Cu16Hg7RuS8Si8Te24 (space group Cm) / r²SCAN+rVV10 / magnetic moment: 0.00 μB/atom
thallium lead telluride (Tl4PbTe3) (space group I4/mcm) / r²SCANh / magnetic moment: 0.00 μB/atom
LiPd5Bi2 (space group Pmma) / r2SCAN meta-GGA / magnetic moment: 0.00 μB/atom
CaNi3Zn2 (space group Cmmm) / r2SCAN meta-GGA / magnetic moment: 0.00 μB/atom
calcium yttrium aluminate (CaYAlO4) (space group I4mm) / r²SCAN+rVV10 / magnetic moment: 0.00 μB/atom
AgAlSSe (space group I2_12_12_1) / r²SCAN+rVV10 / magnetic moment: 0.00 μB/atom
ordered Cd0.5Zn0.5Se (space group P-4m2) / r2SCAN meta-GGA / magnetic moment: 0.00 μB/atom
AuCs2PS4 (space group Pbcm) / r2SCAN meta-GGA / magnetic moment: 0.00 μB/atom
vanadium molybdenum oxide (V4Mo2O13) (space group P1) / r²SCAN+U (remark: the magnetic order is undecided) / magnetic moment: 0.32 μB/atom
bismuth scandium telluride (BiScTe3) (space group P2/m) / rev-vdW-DF2 / magnetic moment: 0.00 μB/atom
lead osmium telluride (Pb15OsTe24) (space group P1) / r²SCAN+rVV10 / magnetic moment: 0.00 μB/atom
Zr4CoCu3 intermetallic (space group P4/mmm) / r2SCAN meta-GGA (remark: the magnetic order is undecided) / magnetic moment: 0.27 μB/atom